V_As defect in the interface region of Al2O3 on In0.5Ga0.5As(110) (3.1 Å into the In0.5Ga0.5As from interface 1, the upper (110) face of In0.5Ga0.5As against Al2O3, site bonded to 2 Ga + 2 In) was studied in TASK (remark: one site in one model; includes a wider rearrangement of the stack; not converged with the cell's size; the same calculation in HSE06 missed its lab check), where its trap energy E_T − E_V for the +1/0 transition, with respect to the In0.5Ga0.5As valence band equals 0.34 eV and its trap energy E_T − E_V for the 0/-1 transition, with respect to the In0.5Ga0.5As valence band equals 0.45 eV.